Simulation summary

formula, space group, case, theory, mean distance from S to its nearest neighbour [Å], mean distance from Se to its nearest neighbour [Å]
C2Cu2N2SSe, #6, "SL with (m, n) = (3, 3)", HSE06, 1.667, 1.816